Calculated properties

With DFT (r2SCAN), we obtain for Mg4HgCd3Zn4As8 (No. 15) a magnetic moment of 0.00 μB/atom.
With r²SCAN+U, we obtain for Ca5Co2Sc2O12 (No. 5) (remark: the magnetic order is undecided) a magnetic moment of 0.00 μB/atom.
Calculations on Ti2O (P42/mnm) with DFT (r2SCAN) yield a magnetic moment of 0.00 μB/atom.
Calculations on CaSc2Se3 (No. 164) with DFT (r2SCAN) yield a magnetic moment of 0.00 μB/atom.
With DFT (r2SCAN), we obtain for ZnTaNbO6 (No. 1) a magnetic moment of 0.00 μB/atom.
Calculations on CaWB4 (Pbam) with DFT (r2SCAN) yield a magnetic moment of 0.00 μB/atom.
With DFT (r2SCAN), we obtain for SnSe (No. 11) a magnetic moment of 0.00 μB/atom.
With DFT (r2SCAN), we obtain for Mg2Ti5N7 (No. 12) a magnetic moment of 0.00 μB/atom.
Calculations on Li2Ge2Te3 (No. 8) with r²SCANh yield a magnetic moment of 0.00 μB/atom.
Calculations on BaPb2 (No. 194) with DFT (r2SCAN) yield a magnetic moment of 0.00 μB/atom.
With DFT-PBEsol, we obtain for ScNbN2 (No. 166) a magnetic moment of 0.00 μB/atom.
With r²SCAN+rVV10, we obtain for BiV3O9 (No. 15) a magnetic moment of 0.00 μB/atom.
With r²SCAN+rVV10, we obtain for PbAl9P9Te2S36 (No. 1) a magnetic moment of 0.00 μB/atom.
Calculations on Ba2Cd(BO3)2 (No. 68) with r²SCAN0 yield a magnetic moment of 0.00 μB/atom.
With DFT (r2SCAN), we obtain for CrVON (No. 25) a magnetic moment of 0.00 μB/atom.
Calculations on Zr2InN MAX phase with r²SCAN+rVV10 yield a magnetic moment of 0.00 μB/atom.
With DFT (r2SCAN), we obtain for La2BiV2O8(PO4) (No. 15) a magnetic moment of 0.00 μB/atom.
With r²SCAN+U, we obtain for Hg2Ni3WO8 (No. 212) (remark: the magnetic order is undecided) a magnetic moment of 0.14 μB/atom.
With r²SCANh, we obtain for Sr2Cu2O5 (No. 13) a magnetic moment of 0.00 μB/atom.
Calculations on Na2LuS2 (No. 164) with r²SCAN+rVV10 yield a magnetic moment of 0.00 μB/atom.
Calculations on RaPbSi (No. 31) with DFT (r2SCAN) yield a magnetic moment of 0.00 μB/atom.
With DFT (r2SCAN), we obtain for Ra3SnS (No. 62) a magnetic moment of 0.00 μB/atom.
Calculations on Sc2RhN (P4mm) with DFT-PBEsol yield a magnetic moment of 0.00 μB/atom.
Calculations on BaLa2ZnTe4S (No. 140) with DFT (r2SCAN) yield a magnetic moment of 0.00 μB/atom.